Simulation summary

Compound; Symmetry; Theory; Result
Ag2BiAsTe4; P2/m; r2SCAN+rVV10; "bare conduction-electron plasma energy Ep 2.09 eV; minimum principal-axis bare plasma energy ħω_p,min 2.00 eV; energy of the lowest-lying plasmon 15.74 eV; LSPR quality factor −ε′/ε″ (λ = 633 nm) 0.12; solar-weighted absorptance of an optically thick sample 31 %; T_lum (film thickness 10 nm) 6 %"
Ta3NbV8; P3m1; r²SCAN; "bare conduction-electron plasma energy Ep 2.57 eV; minimum principal-axis bare plasma energy ħω_p,min 2.31 eV; energy of the lowest-lying plasmon 9.95 eV; solar-weighted absorptance of an optically thick sample 37 %; T_lum (film thickness 10 nm) 10 %; spectral width of the hyperbolic regime 0.00 eV"
Ca2Au6Zn9; P6/mmm; r²SCAN; "bare conduction-electron plasma energy Ep 5.72 eV; minimum principal-axis bare plasma energy ħω_p,min 4.81 eV; energy of the lowest-lying plasmon 8.40 eV; LSPR quality factor −ε′/ε″ (λ = 633 nm) 1.4; solar-weighted absorptance of an optically thick sample 24 %; T_lum (film thickness 10 nm) 36 %"
TiV3N4; Pm-3m; r²SCAN; "bare conduction-electron plasma energy Ep 2.46 eV; energy of the lowest-lying plasmon 12.20 eV; LSPR quality factor −ε′/ε″ (λ = 633 nm) 0.26; solar-weighted absorptance of an optically thick sample 46 %; T_lum (film thickness 10 nm) 27 %; mean ε2 over 800–2500 nm (interband only, no Drude term) 24"
Ca2Ag3; Cmce; r²SCAN; "bare conduction-electron plasma energy Ep 4.70 eV; minimum principal-axis bare plasma energy ħω_p,min 3.85 eV; energy of the lowest-lying plasmon 3.54 eV; width of the transparent region above the plasmon frequency 0.00 eV; LSPR quality factor −ε′/ε″ (λ = 633 nm) 1.7; solar-weighted absorptance of an optically thick sample 23 %"
AgAu6Zn2; P-62m; r²SCAN; "bare conduction-electron plasma energy Ep 6.92 eV; minimum principal-axis bare plasma energy ħω_p,min 6.79 eV; LSPR quality factor −ε′/ε″ (λ = 633 nm) 1.5; solar-weighted absorptance of an optically thick sample 21 %; T_lum (film thickness 10 nm) 38 %; spectral width of the hyperbolic regime 0.00 eV"
Hf2AuB2; Cmmm; r²SCAN; "bare conduction-electron plasma energy Ep 5.63 eV; minimum principal-axis bare plasma energy ħω_p,min 4.96 eV; energy of the lowest-lying plasmon 18.21 eV; solar-weighted absorptance of an optically thick sample 45 %; T_lum (film thickness 10 nm) 42 %; spectral width of the hyperbolic regime 0.00 eV"
Y2ScZrN4; P2/m; r²SCAN; "bare conduction-electron plasma energy Ep 4.90 eV; minimum principal-axis bare plasma energy ħω_p,min 4.77 eV; energy of the lowest-lying plasmon 1.79 eV; width of the transparent region above the plasmon frequency 0.76 eV; solar-weighted absorptance of an optically thick sample 50 %; T_lum (film thickness 10 nm) 92 %"
Ni3Ti-type ZrPt3; -; r²SCAN; "bare conduction-electron plasma energy Ep 2.19 eV; minimum principal-axis bare plasma energy ħω_p,min 1.98 eV; energy of the lowest-lying plasmon 12.90 eV; solar-weighted absorptance of an optically thick sample 44 %; T_lum (film thickness 10 nm) 14 %; spectral width of the hyperbolic regime 0.00 eV"
Ta5Pt3; Cmmm; r²SCAN; "bare conduction-electron plasma energy Ep 4.19 eV; minimum principal-axis bare plasma energy ħω_p,min 3.30 eV; energy of the lowest-lying plasmon 14.28 eV; LSPR quality factor −ε′/ε″ (λ = 633 nm) 0.27; solar-weighted absorptance of an optically thick sample 35 %; T_lum (film thickness 10 nm) 20 %"
NiPd3Al4; P4/mmm; r²SCAN; "bare conduction-electron plasma energy Ep 7.49 eV; minimum principal-axis bare plasma energy ħω_p,min 7.03 eV; energy of the lowest-lying plasmon 18.24 eV; LSPR quality factor −ε′/ε″ (λ = 633 nm) 1.2; solar-weighted absorptance of an optically thick sample 30 %; T_lum (film thickness 10 nm) 61 %"
Sc3PdAl12; P4/mmm; r²SCAN; "bare conduction-electron plasma energy Ep 4.36 eV; minimum principal-axis bare plasma energy ħω_p,min 3.05 eV; energy of the lowest-lying plasmon 15.67 eV; LSPR quality factor −ε′/ε″ (λ = 633 nm) 0.12; solar-weighted absorptance of an optically thick sample 36 %; T_lum (film thickness 10 nm) 14 %"
ScNi2Cu4; I4/mmm; r²SCAN; "bare conduction-electron plasma energy Ep 4.16 eV; minimum principal-axis bare plasma energy ħω_p,min 3.20 eV; energy of the lowest-lying plasmon 11.66 eV; LSPR quality factor −ε′/ε″ (λ = 633 nm) 0.31; solar-weighted absorptance of an optically thick sample 35 %; T_lum (film thickness 10 nm) 27 %"
Ag3AlTe4; I-42m; r2SCAN+rVV10; "bare conduction-electron plasma energy Ep 2.95 eV; energy of the lowest-lying plasmon 1.91 eV; width of the transparent region above the plasmon frequency 0.00 eV; solar-weighted absorptance of an optically thick sample 58 %; T_lum (film thickness 10 nm) 91 %; spectral width of the hyperbolic regime 0.00 eV"
Pt12InSn3; P4/mmm; r²SCAN; "bare conduction-electron plasma energy Ep 2.26 eV; minimum principal-axis bare plasma energy ħω_p,min 2.05 eV; energy of the lowest-lying plasmon 19.83 eV; solar-weighted absorptance of an optically thick sample 40 %; T_lum (film thickness 10 nm) 10 %; spectral width of the hyperbolic regime 0.00 eV"
Hf2CuIn; P4/mmm; r²SCAN; "bare conduction-electron plasma energy Ep 3.68 eV; minimum principal-axis bare plasma energy ħω_p,min 3.28 eV; energy of the lowest-lying plasmon 14.36 eV; LSPR quality factor −ε′/ε″ (λ = 633 nm) 0.24; solar-weighted absorptance of an optically thick sample 42 %; T_lum (film thickness 10 nm) 31 %"
Zr4MoC5; R-3m; r²SCAN; "bare conduction-electron plasma energy Ep 2.72 eV; energy of the lowest-lying plasmon 21.28 eV; solar-weighted absorptance of an optically thick sample 48 %; T_lum (film thickness 10 nm) 34 %; spectral width of the hyperbolic regime 0.00 eV; mean ε2 over 800–2500 nm (interband only, no Drude term) 38"
CaNbGe3; P63/mmc; r²SCAN; "bare conduction-electron plasma energy Ep 3.20 eV; minimum principal-axis bare plasma energy ħω_p,min 2.85 eV; energy of the lowest-lying plasmon 15.78 eV; solar-weighted absorptance of an optically thick sample 48 %; T_lum (film thickness 10 nm) 23 %; spectral width of the hyperbolic regime 0.00 eV"
Ba2Ag3AlGe4; P-4m2; r²SCAN; "bare conduction-electron plasma energy Ep 4.10 eV; minimum principal-axis bare plasma energy ħω_p,min 2.22 eV; energy of the lowest-lying plasmon 12.08 eV; solar-weighted absorptance of an optically thick sample 45 %; T_lum (film thickness 10 nm) 32 %; spectral width of the hyperbolic regime 0.00 eV"
Sr2PdPt3Ga4; P-4m2; r²SCAN; "bare conduction-electron plasma energy Ep 4.41 eV; minimum principal-axis bare plasma energy ħω_p,min 3.09 eV; energy of the lowest-lying plasmon 12.50 eV; LSPR quality factor −ε′/ε″ (λ = 633 nm) 0.67; solar-weighted absorptance of an optically thick sample 33 %; T_lum (film thickness 10 nm) 34 %"
Zr2Ni3Ga; P63/mmc; r²SCAN; "bare conduction-electron plasma energy Ep 3.04 eV; minimum principal-axis bare plasma energy ħω_p,min 2.92 eV; energy of the lowest-lying plasmon 7.78 eV; LSPR quality factor −ε′/ε″ (λ = 633 nm) 0.13; solar-weighted absorptance of an optically thick sample 37 %; T_lum (film thickness 10 nm) 18 %"
BaPdSb; P-6m2; r2SCAN+rVV10; "bare conduction-electron plasma energy Ep 4.19 eV; minimum principal-axis bare plasma energy ħω_p,min 1.50 eV; energy of the lowest-lying plasmon 1.58 eV; width of the transparent region above the plasmon frequency 0.00 eV; LSPR quality factor −ε′/ε″ (λ = 633 nm) 0.15; solar-weighted absorptance of an optically thick sample 51 %"
Y2NbIr4Ga3; P-4m2; r²SCAN; "bare conduction-electron plasma energy Ep 2.94 eV; minimum principal-axis bare plasma energy ħω_p,min 2.47 eV; energy of the lowest-lying plasmon 15.45 eV; solar-weighted absorptance of an optically thick sample 47 %; T_lum (film thickness 10 nm) 24 %; spectral width of the hyperbolic regime 0.00 eV"
ordered Hf0.75Zr0.25Sb0.5P0.5; P3m1; r²SCAN; "bare conduction-electron plasma energy Ep 2.54 eV; minimum principal-axis bare plasma energy ħω_p,min 2.23 eV; energy of the lowest-lying plasmon 18.70 eV; solar-weighted absorptance of an optically thick sample 48 %; T_lum (film thickness 10 nm) 30 %; spectral width of the hyperbolic regime 0.00 eV"
Pd6CuZn2; P42/mnm; r²SCAN; "bare conduction-electron plasma energy Ep 4.21 eV; minimum principal-axis bare plasma energy ħω_p,min 3.07 eV; LSPR quality factor −ε′/ε″ (λ = 633 nm) 0.39; solar-weighted absorptance of an optically thick sample 35 %; T_lum (film thickness 10 nm) 25 %; spectral width of the hyperbolic regime 0.00 eV"
LiTbCu2P2; P-3m1; r²SCAN; "bare conduction-electron plasma energy Ep 1.99 eV; minimum principal-axis bare plasma energy ħω_p,min 1.90 eV; energy of the lowest-lying plasmon 16.88 eV; solar-weighted absorptance of an optically thick sample 56 %; T_lum (film thickness 10 nm) 31 %; spectral width of the hyperbolic regime 0.00 eV"
Zr5Sb3N; P63/mcm; r²SCAN; "bare conduction-electron plasma energy Ep 2.48 eV; minimum principal-axis bare plasma energy ħω_p,min 2.05 eV; energy of the lowest-lying plasmon 16.99 eV; solar-weighted absorptance of an optically thick sample 45 %; T_lum (film thickness 10 nm) 26 %; spectral width of the hyperbolic regime 0.00 eV"
Y8P4S3; C2/m; r²SCAN; "bare conduction-electron plasma energy Ep 3.15 eV; minimum principal-axis bare plasma energy ħω_p,min 3.02 eV; energy of the lowest-lying plasmon 16.90 eV; solar-weighted absorptance of an optically thick sample 57 %; T_lum (film thickness 10 nm) 67 %; spectral width of the hyperbolic regime 0.00 eV"
TiTa2Au; P4mm; r²SCAN; "bare conduction-electron plasma energy Ep 4.72 eV; minimum principal-axis bare plasma energy ħω_p,min 4.08 eV; energy of the lowest-lying plasmon 17.80 eV; LSPR quality factor −ε′/ε″ (λ = 633 nm) 0.11; solar-weighted absorptance of an optically thick sample 38 %; T_lum (film thickness 10 nm) 24 %"
Ba6Au5Sb; Immm; r²SCAN; "bare conduction-electron plasma energy Ep 2.77 eV; minimum principal-axis bare plasma energy ħω_p,min 2.44 eV; energy of the lowest-lying plasmon 8.94 eV; LSPR quality factor −ε′/ε″ (λ = 633 nm) 0.13; solar-weighted absorptance of an optically thick sample 53 %; T_lum (film thickness 10 nm) 46 %"
Y3RhAg2; Cmmm; r²SCAN; "bare conduction-electron plasma energy Ep 4.57 eV; minimum principal-axis bare plasma energy ħω_p,min 4.27 eV; energy of the lowest-lying plasmon 11.56 eV; LSPR quality factor −ε′/ε″ (λ = 633 nm) 0.53; solar-weighted absorptance of an optically thick sample 40 %; T_lum (film thickness 10 nm) 49 %"
Sc2Zr; R32; r²SCAN; "bare conduction-electron plasma energy Ep 2.35 eV; minimum principal-axis bare plasma energy ħω_p,min 2.22 eV; energy of the lowest-lying plasmon 8.04 eV; solar-weighted absorptance of an optically thick sample 43 %; T_lum (film thickness 10 nm) 21 %; spectral width of the hyperbolic regime 0.00 eV"